Simulation summary

According to r2SCAN+rVV10 with HSE06 band edges, a bismuth substitutional on selenium (Bi_Se) in ordered Mg₀.₅Zn₀.₅Se in No. 115 (ordered alloy) (remark: such peaks were too low in GaN; this method missed its lab check on levels) has a peak photon energy emitted if hole capture by the -1 charge state is radiative of 1.39 eV.
At the r2SCAN with HSE06 band edges level, a bismuth substitutional on indium (Bi_In) in ordered In₀.₂₅Al₀.₇₅P in No. 215 (ordered alloy) (remark: such peaks were too low in GaN) shows a peak photon energy emitted if hole capture by the 0 charge state is radiative of 1.08 eV.